crystal & space group & method & remark & result \\
\hline
cubic YMg(110)/cubic Y$_2$O$_3$(110) Schottky contact & - & r²SCAN+rVV10 with HSE06 band edges & this method failed a lab check: a barrier's change between two metals on one substrate & electron barrier 0.908 eV; hole barrier 4.77 eV \\
Fm-3m Al(111) on Pm-3m RuAl(111) & - & r²SCAN+rVV10 & - & work of separation 5.21 J/m²; shortest distance across 2.39 Å; contact potential -0.407 eV \\
hexagonal Re(0001) with a L12 ScRh$_3$(111) overlayer & - & r²SCAN+rVV10 & - & work of separation 5.35 J/m²; shortest distance across 2.62 Å; contact potential -0.761 eV \\
β-BeO$_2$H$_2$(001) with a fcc Pt(100) overlayer & - & r²SCAN+rVV10 & - & shortest distance across 2.16 Å; interface dipole 1.43 eV \\
TaZrC$_2$ & R-3m, No. 166 & r²SCAN & - & energy of formation -0.90 eV per atom \\
F-43m CdS(100) on Fm-3m PbS(100) & - & r²SCAN+rVV10 & - & work of separation 0.635 J/m²; shortest distance across 2.62 Å; interface dipole 0.356 eV \\
R-3 TiNb3O6(10-11) on F-43m SiGe(110) & - & r²SCAN+rVV10 with HSE06 band edges & - & valence offset (film less substrate) -0.945 eV; conduction offset (film less substrate) -0.605 eV \\
perovskite NdGaO$_3$(001)/cubic Ge(110) heterostructure & - & r²SCAN+rVV10 with HSE06 band edges & 4f levels left out & valence offset (film less substrate) -4.65 eV; conduction offset (film less substrate) 0.349 eV \\
I41/amd Sn(101) on Fm-3m ScS(100) & - & r²SCAN+rVV10 & - & work of separation 0.943 J/m²; shortest distance across 2.96 Å; contact potential 1.35 eV \\
4H-CdBr$_2$(0001) [4H polytype] with a monoclinic La$_2$Si$_2$O$_7$(001) overlayer & - & r²SCAN+rVV10 & - & work of separation 0.351 J/m²; shortest distance across 2.14 Å; interface dipole -0.323 eV \\
trigonal CaMg$_2$Bi$_2$(0001) with a hexagonal La(0001) overlayer, fit 2 & - & r²SCAN+rVV10 & this method failed a lab check: work of separation & work of separation 1.40 J/m² \\
Fm-3m TiC(100) on R-3m CaCN2(11-20), fit 2 & - & r²SCAN+rVV10 & this method failed a lab check: work of separation & work of separation 0.801 J/m² \\